[rev-vdW-DF2//r2SCAN+rVV10] ZnEt2 adsorbed on fluorinated anatase TiO2(101), with 5.2 terminal F and 5.2 bridging F per nm², associative (non-dissociative) adsorption at 0.86 nm⁻² (remark: not checked against measurements; the gap nearly closes, so it's sensitive to the cell and method): electronic adsorption energy ΔE_ads, exothermic negative = -0.74 eV
[RPBE//r2SCAN+rVV10] bare amorphous InGaZnO4, reaction Hf(NMe2)3* → Hf(NMe2)2* + NMe2* (further dissociation; following Hf(NMe2)4 → Hf(NMe2)3* + NMe2*; the grafted Hf is bonded to two O of the surface), 1.16 nm² cell (remark: not checked against measurements; one patch of a glass that a learned potential made; the initial surface has a lower form): ΔE_r to the product at the lowest-energy site found = -0.91 eV